compound & symmetry & system & functional & remark & result \\
\hline
Ru9Ni & P-6m2 & - & GFN1-xTB (tight binding) & - & Hill shear modulus 81.13 GPa; aggregate Young's modulus Y (VRH) 211.0 GPa; stiffness matrix element C11 365.7 GPa; stiffness matrix element C12 103.9 GPa; stiffness matrix element C13 87.72 GPa; stiffness matrix element C33 304.1 GPa \\
Ba$_2$CuO$_3$ & Immm, orthorhombic & uniaxial [010] strain of +2.4% & PET-OMAD-S (machine-learned potential) & - & E(ε) − E(0) 3.019 meV per atom; axial stress under uniaxial loading (tensile positive) 2.481 GPa \\
BaAlBr6 & Fm-3m & - & MACE-MPA-0 (machine-learned potential) & without LO-TO splitting & highest Γ-point phonon frequency 183 cm⁻¹ \\
Al$_4$AuNi$_2$ & R-3m, rhombohedral & - & PBEsol & - & V/N 15.4 Å^3/atom \\
Au5NiSb & P4/mmm & - & LDA (VWN) & - & near-Fermi-level density of states (DOS, window half-width ≈ 0.2 eV) 0.540 states/eV per atom \\
LaMg$_2$Sb$_3$Zn & P6$_3$/mmc, hexagonal & - & PBEsol & - & reciprocal of the direction-averaged inverse hole effective mass 0.111 mₑ \\
C$_4$Ta$_2$TiV & R3m, rhombohedral & - & r2SCAN & - & V/N 10.4 Å^3/atom \\
CrHf$_2$Si$_2$ & C2/m, monoclinic & nonmagnetic calculation & vdW-DF & - & near-Fermi-level density of states (DOS, window half-width ≈ 0.4 eV) 0.733 states/eV per atom \\
AlCuSSe & I2$_1$2$_1$2$_1$, orthorhombic & - & HSE06 & - & cell parameter a 5.463 angstrom; cell length b 5.494 angstrom; c-axis lattice parameter 10.75 angstrom; density 4.149 g/cm3; average nearest-neighbor distance ⟨d$_{NN}$⟩ 2.317 angstrom; shortest Cu–neighbor distance in the first coordination shell 2.334 angstrom \\
Fe$_5$Mn$_4$Si$_3$ & Imm2, orthorhombic & - & HSE06 & - & calculated band gap E$_g$ 0.00 eV \\
tetragonal LiAlTiSe4 & I-4 & - & SCAN & - & conduction-band effective mass 1.01 mₑ \\
YSeCl & Pmmn & - & RPA@r²SCAN & - & ΔE$_f$ -2.35 eV atom⁻¹ \\
AlFeSi$_2$ & Cmcm, orthorhombic & uniaxial [001] strain of +3% & r2SCAN & - & near-Fermi-level density of states (DOS, window half-width ≈ 0.2 eV) 0.338 states/eV per atom; E(ε) − E(0) 8.519 meV per atom; axial stress under uniaxial loading (tensile positive) 7.240 GPa \\
NiO$_4$W & P2/c, monoclinic & ε$_{biax}$ = +2% in the (010) plane & PBEsol & doubtful: the gap is so narrow that the bands may be inverted & reciprocal of the direction-averaged inverse hole effective mass 1.461 mₑ \\
CdLi$_2$STe & P3m1, trigonal & (0001)-plane biaxial strain: +4.5%, cell clamped out of plane & PET-OMat-S (machine-learned potential) & - & E(ε) − E(0) 20.14 meV per atom; mean biaxial stress (tension positive) 2.859 GPa \\
In$_3$O$_6$Sc & R-3, rhombohedral & fixed Y$_3$ScO$_6$ cell & LAK & - & conduction-band effective mass 0.25 mₑ \\